Calculated properties

compound & symmetry & system & method & density of states within about 0.2 eV of the Fermi level [states/eV per atom] & spin polarisation near the Fermi level [%] & largest spin moment on one atom [μB] \\
\hline
trigonal H2CoO2 & P-3m1 & freestanding sheet, layer count 3 & r²SCAN & 1.008 & -100 & 2.707 \\